Crystal  Space group  Theory  Remark  Result
C20H18N4O4  P-1  r²SCAN+rVV10  -  distance to the convex hull 208 meV atom⁻¹; cohesion energy 5.12 eV atom⁻¹; density 1.53 g/cm³
CaYGa2  Amm2  DFT-r2SCAN  -  wavelength of the dip in reflectivity 670 nm; reflectance at the local minimum of the reflection spectrum 46 %
RuNiHf<sub>2</sub>Sb<sub>2</sub>  I-42d  DFT-r2SCAN  -  pressure coefficient of the band gap dE_g/dP -1.2 meV/GPa; calculated bandgap volume deformation potential α<sub>V</sub> 0.18 eV; calculated slope of the minimum direct gap vs. ln(V/V<sub>0</sub>) 0.10 eV; hydrostatic bulk modulus 148 GPa
AuAgSbTe<sub>3</sub>  P2<sub>1</sub>/m  r²SCAN+rVV10  -  worst-axis ρ<sub>0λ</sub> 31.5 ×10⁻¹⁶ Ω m²
TcTl<sub>3</sub>F<sub>7</sub>  Cm  r²SCAN+rVV10  -  antiferromagnetic ordering temperature 1.3 K; magnetic ordering temperature in the mean-field approximation 2.4 K; Weiss constant θ -4.8 K; total magnon bandwidth W<sub>mag</sub> 0.63 meV; maximum magnon velocity v<sub>max</sub> 0.40 km/s; minimum magnon velocity v<sub>min</sub> 0.09 km/s
TaAgRb<sub>2</sub>S<sub>4</sub>  Fddd  r²SCAN+rVV10  -  electron DOS mass m<sub>de</sub> 4.2 m_0; electron effective density of states (Nc) at 300 K 2.1e+20 per cm³; energy of the next conduction band above the lowest one 0.00 eV; hole effective mass 1.8 m_0; valence band DOS mass 3.1 m_0; valence-band effective DOS at 300 K 1.4e+20 per cm³
bonshtedtite (Na<sub>3</sub>FeCO<sub>7</sub>P)  -  r²SCAN+U  -  net spin moment 0.0 μB per atom
TiVO4  Pm  r²SCAN+U  -  valence-band effective DOS at 300 K 2.6e+20 per cm³; VB1–VB2 splitting in the spin channel of the VBM 0.00 eV; ΔE to VB top of opposite spin 1.54 eV
Ge<sub>5</sub>Te<sub>6</sub>  R-3m  DFT-HSE06  -  calculated energy band gap 0.0 eV
Ga<sub>3</sub>In<sub>6</sub>Br<sub>14</sub>  P3  r²SCAN+rVV10  -  distance to the convex hull 54 meV atom⁻¹; cohesion energy 2.78 eV atom⁻¹; density 4.47 g/cm³
VNbCaO<sub>6</sub>  P-31c  DFT-r2SCAN  -  V<sub>zz</sub> at the Ca nucleus -0.74 ×10²¹ V/m²; EFG asymmetry parameter η at the Ca site 0.00; magnitude of e²qQ/h at the Ca site 0.727 MHz; Ca NQR frequency ν<sub>NQR</sub> (highest line) 0.156 MHz; V<sub>zz</sub> at the Nb nucleus 2.92 ×10²¹ V/m²; EFG asymmetry parameter η at the Nb site 0.00
DyAg₅F₈  I4̄  r²SCAN shifted to the HSE06 gap  4f levels left out  calculated offset of the absorption onset above the band gap 0.71 eV; E<sub>onset</sub> (direct absorption, α = 10/μm) 5.60 eV; α<sub>direct</sub> at λ = 589 nm 0.00 per μm; ideal solar conversion efficiency of a 0.5 micron thick PV cell without phonon-assisted absorption 2.9 %
Pt<sub>2</sub>PdRh  P4/mmm  DFT-r2SCAN  -  Re ε<sub>r</sub> at 633 nm wavelength -23; ε<sub>2</sub> at 633 nm 26
In<sub>6</sub>LaBa  Pmm2  DFT-r2SCAN  -  Ba 5d projected DOS at the Fermi level (states/eV per Ba atom) 0.44; La 5d projected DOS at the Fermi level (states/eV per La atom) 0.66; La 4f projected DOS at the Fermi level (states/eV per La atom) 0.11; In 5s projected DOS at the Fermi level (states/eV per In atom) 0.054; In 5p projected DOS at the Fermi level (states/eV per In atom) 0.28
LiErSn  P63mc  DFT-r2SCAN  -  free-carrier plasma energy without interband screening 1.96 eV; unscreened plasma energy (minimum over polarisation directions) 1.76 eV; lowest volume plasmon energy E<sub>p</sub> 13.50 eV; α<sub>s</sub> (opaque sample) 53 %; visible transmittance T<sub>vis</sub> at a film thickness of 10 nm 27 %; width of the photon-energy range with hyperbolic dispersion 0.00 eV
FeTi<sub>2</sub>As  P2<sub>1</sub>/m  DFT-r2SCAN  -  K<sub>0</sub> 130 GPa